First-principles data

compound; space group; system; method; result
cubic InAs (indium arsenide); F-43m, #216; fully relaxed (111)[11-2] shear deformation; DFT (r2SCAN); "strain normal to the shear plane at 21% shear strain -0.3 %; strain normal to the shear plane at 24.5% shear strain -0.5 %; strain normal to the shear plane at 28% shear strain -0.8 %; strain normal to the shear plane at 31.5% shear strain -1.1 %; strain normal to the shear plane at 35% shear strain -1.5 %; strain normal to the shear plane at 38.5% shear strain -2.0 %"
Ni3Sn4; C2/m; Ni3Sn4-type structure, axes b < c < a, β = 105°, in shear on (010) along [001], other stresses relaxed; DFT (r2SCAN); "strain normal to the shear plane at 1.4% shear strain 0.0 %; strain normal to the shear plane at 3.5% shear strain 0.1 %; strain normal to the shear plane at 7% shear strain 0.5 %; strain normal to the shear plane at 10.5% shear strain 0.9 %; strain normal to the shear plane at 14% shear strain 1.4 %; strain normal to the shear plane at 17.5% shear strain 1.9 %"
orthorhombic Rh2Si; Pnma, #62; Co2Si structure with b < a < c, sheared on the (010) plane in the [001] direction, remaining stresses relaxed to zero; DFT (r2SCAN); "strain normal to the shear plane at 17.5% shear strain 1.1 %; strain normal to the shear plane at 21% shear strain 1.6 %; strain normal to the shear plane at 24.5% shear strain 2.4 %; strain normal to the shear plane at 28% shear strain 3.4 %; strain normal to the shear plane at 31.5% shear strain 4.6 %"
Zr; P63/mmc; in shear on (0001) along [2-1-10], other stresses relaxed; DFT (r2SCAN); "strain normal to the shear plane at 17.5% shear strain 0.3 %; strain normal to the shear plane at 19.2% shear strain 0.3 %; strain normal to the shear plane at 21% shear strain 0.3 %"
rhombohedral Sb2Te3 (antimony(III) telluride); R-3m, #166; tetradymite structure, sheared along [2-1-10] on (0001), remaining stresses zero; r2SCAN+rVV10; "strain normal to the shear plane at 5.7% shear strain 1.2 %; strain normal to the shear plane at 6.1% shear strain 1.4 %; strain normal to the shear plane at 7% shear strain 2.0 %"
tetragonal TiO2 (titanium dioxide); I4_1/amd, #141; anatase structure, shear on the (011) plane along [100], all other stress components relaxed; DFT (r2SCAN); "strain normal to the shear plane at 1.4% shear strain 0.0 %; strain normal to the shear plane at 3.5% shear strain 0.0 %; strain normal to the shear plane at 7% shear strain -0.2 %; strain normal to the shear plane at 10.5% shear strain -0.3 %; strain normal to the shear plane at 12.2% shear strain -0.5 %; strain normal to the shear plane at 14% shear strain -0.7 %"
cubic SiC (silicon carbide); F-43m, #216; stretched equally in all directions within (110), thickness unconstrained; DFT (r2SCAN); "perpendicular strain ε_⊥ at an in-plane biaxial strain of 12% -1.5 %; perpendicular strain ε_⊥ at an in-plane biaxial strain of 14% -1.5 %; perpendicular strain ε_⊥ at an in-plane biaxial strain of 16% -1.5 %; perpendicular strain ε_⊥ at an in-plane biaxial strain of 18% -1.5 %; perpendicular strain ε_⊥ at an in-plane biaxial strain of 20% -1.5 %; perpendicular strain ε_⊥ at an in-plane biaxial strain of 22% -1.4 %"
Al3Sc; Pm-3m; L12 structure, under a constant hydrostatic pressure of 4 GPa, in shear on (111) along [11-2], other stresses relaxed, stress and strain counted from the hydrostatic state; DFT (r2SCAN); "strain normal to the shear plane at 19.8% shear strain 3.2 %; strain normal to the shear plane at 21% shear strain 3.4 %; strain normal to the shear plane at 22.8% shear strain 3.8 %; strain normal to the shear plane at 24.5% shear strain 4.0 %"
tetragonal NbAl3 (niobium trialuminide); I4/mmm, #139; D0₂₂ structure, equibiaxial tension in (100), normal direction relaxed; DFT (r2SCAN); "perpendicular strain ε_⊥ at an in-plane biaxial strain of 0.8% -0.5 %; perpendicular strain ε_⊥ at an in-plane biaxial strain of 2% -1.1 %; perpendicular strain ε_⊥ at an in-plane biaxial strain of 4% -2.3 %; perpendicular strain ε_⊥ at an in-plane biaxial strain of 6% -3.5 %; perpendicular strain ε_⊥ at an in-plane biaxial strain of 8% -4.9 %"